DFT results

Formula  Case  Method  Remark  Result
interstitial H near the a-Al₂O₃/a-InGaZnO₄ interface  0.1 Å into the amorphous Al2O3 from interface 2, bonded to 1 O at charge +1, bonded to 1 Ga at charge -1  TASK  one site in one model; one charge is only metastable; the H stays a proton, with its electrons on the stack's own atoms; its depth differs with its charge; the same calculation in HSE06 missed its lab check  transition level above valence band of amorphous InGaZnO4 (+1/0) 4.87 eV
Al on Ga's site with added F near the interface of amorphous SiO2 on amorphous InGaZnO4 (model 2)  2.3 Å into the amorphous InGaZnO4 from interface 1  TASK  one site in one model; the glass itself may hold the carrier; the passivant doesn't stay bonded at the defect; includes a wider rearrangement of the stack; its depth differs with its charge; the same calculation in HSE06 missed its lab check  transition level above valence band of amorphous InGaZnO4 (+1/-1) 0.08 eV
interstitial H near the a-HfO₂/a-InGaZnO₄ interface  5.2 Å into the amorphous HfO2 from interface 1, bonded to 1 O at charge +1, bonded to 2 Hf at charge -1  TASK  one site in one model; one charge is only metastable; not converged with the cell's size; the same calculation in HSE06 missed its lab check  transition level above valence band of amorphous InGaZnO4 (+1/-1) 3.53 eV